Crystal  Symmetry  Functional  Remark  Net moment [μB/atom]
GaNbTe$_{3}$  Cmc2$_{1}$  r²SCAN+rVV10  the magnetic order is undecided  0.1